Simulation summary

r²SCAN gives B4HfLa (space group P6/mmm) a real part of the relative permittivity at 633 nm of 9.0 and an imaginary part of the relative permittivity at 633 nm of 20.
r²SCAN gives Co5Al3 (space group Cmmm) a real part of the relative permittivity at 633 nm of -6.6 and an imaginary part of the relative permittivity at 633 nm of 14.